Calculated properties

DFT (r2SCAN) gives magnesium selenite (Pnma) an occupation n_4p per Se atom of 2.1, a band center ε_4p − E_VBM of occupied Se states of -5.05 eV, an occupation n_2p per O atom of 5.1 and a band center ε_2p − E_VBM of occupied O states of -3.04 eV.

DFT (r2SCAN) gives AlTi8Ge2 (C2/m) an occupation n_4p per Ge atom of 3.3 and an E_F-referenced center of mass of the occupied Ge 4p partial DOS of -3.19 eV.